Compound, Symmetry, System, measured, Method, Remark, Result
4H-silicon carbide, "P63mc, #186", pressurized to 15 GPa, "SiC (4H, P63mc) at ambient pressure: thermal conductivity 4.9 W/(cm K), or 490 W/(m K) (298 K, high purity), thermal conductivity 471 W/(m K) (single crystal, in the basal plane, 300 K, semi-insulating), thermal conductivity 324 W/(m K) (single crystal, along c, 300 K, semi-insulating)", DFT (r2SCAN), -, lowest zone-center optical phonon frequency (negative if imaginary) 200.5 cm^-1; mean κ_lat (T = 300 K) 610.1 W/(m K); in-plane (⊥ c) lattice thermal conductivity at room temperature 651.6 W/(m K); c-axis κ_lat at room temperature 527.1 W/(m K); average lattice thermal conductivity of the isotopically pure crystal at room temperature 712.8 W/(m K)
Sr3CaZn2N3Cl3, Cm, -, -, PET-MAD-S 1.6+D3(BJ) (machine-learned potential), -, polycrystalline transverse sound velocity 2.679 km/s; ΘD (elastic) 330.8 K
Na2AgTlCl6 (sodium silver thallium chloride), "R3, #146", -, -, DFT (r2SCAN), -, ΔHf -1.3 eV/atom
intermetallic PdAl2, "P-62m, #189", -, -, HSE03, -, computed VBM–CBM gap 0.0 eV
CaAgRhH6 (calcium silver rhodium hydride), "F-43m, #216", -, -, DFT (PBEsol), -, static dielectric constant ε0 11
intermetallic NbWPt2, "Pmmm, #47", -, -, PBEsol+DMFT, -, largest screened d-shell local moment in the paramagnetic phase 0.092 μB; maximum instantaneous local moment of a d shell 1.710 μB; m*/m_band 1.030
CaCu2C2, Fddd, -, -, DFT (LDA), -, density of states N(E) averaged over approximately EF ± 0.2 eV 0.516 states/eV per atom
CdSiN2, "I-42d, #122", "(001) biaxial strain, ε∥ = +2.4%, ε⊥ = 0", -, DD-RSH-CAM, -, computed VBM–CBM gap 3.2 eV
rocksalt titanium mononitride, "Fm-3m, #225", "(111) biaxial strain, ε∥ = +2%, ε⊥ = 0", -, SCAN+rVV10, -, density of states N(E) averaged over approximately EF ± 0.2 eV 0.427 states/eV per atom; average vF 7.001 10⁵ m/s; E_strain 18.30 meV atom⁻¹; direction-averaged in-plane stress σip (positive for tension) 12.67 GPa
LaZrGe (lanthanum zirconium germanide), "P4/nmm, #129", -, -, DFT (r2SCAN), -, atomic volume 26 Å³/atom
Hf2PtSe4Te2, P3m1, -, -, hybrid DFT (HSE06), doubtful: it includes the strain energy of another functional's geometry, ΔHf -1.1 eV/atom
intermetallic CoMn, "Pm-3m, #221", -, -, hybrid DFT (HSE06), doubtful, atomic volume 14 Å³/atom